Calculated properties

According to r2SCAN meta-GGA, the (51-1) surface plane of Fe8Co2Ga (space group C2/m, no. 12) has a work function of 4.82 eV.

According to r2SCAN meta-GGA, the (112) surface of ZrCuSi2 (space group P4/nmm) has a work function of 4.39 eV.

At the r2SCAN meta-GGA level, the (10-10) surface plane of GaTi3N2 (space group P6_3/mmc, no. 194) shows a work function of 3.56 eV.